Simulation summary

| crystal | symmetry | system | method | average volume per atom [Å³/atom] |
|---|---|---|---|---|
| trigonal Hg3ZnSeSTe2 | P3m1 | SL with (m, n) = (1, 1) | r2SCAN meta-GGA | 30 |
| Ti2SnP | P63/mmc | - | PET-OMat-S (machine-learned potential) | 18 |
| tetragonal In2SbAs | P4/mmm | SL with (m, n) = (1, 1) | r2SCAN meta-GGA | 26 |
| orthorhombic AuAlSn | Pmmn | SL with (m, n) = (2, 2) | r2SCAN meta-GGA | 22 |
| Co3Ni3Pt2 | Pmmn | 2 + 2 superlattice | r2SCAN meta-GGA | 12 |
| orthorhombic LiLa2AuO2TeS | Pmm2 | SL with (m, n) = (1, 1) | DFT (PBEsol) | 19 |
| rhombohedral Zr2B | R-3m | - | DFT (PBEsol) | 16 |
| orthorhombic Ru2Ge | Pnma | - | r2SCAN meta-GGA | 14 |
| MoRuSi | Pnma | - | DFT (PBEsol) | 14 |
| hexagonal Na2NiCuAs2 | P-6m2 | - | DFT (PBEsol) | 20 |
| cubic HfTiCr4 | F-43m | SL with (m, n) = (1, 1) | PET-OMat-S (machine-learned potential) | 14 |
| orthorhombic PtPdCo3 | Imm2 | - | MACE-MPA-0 (machine-learned potential) | 13 |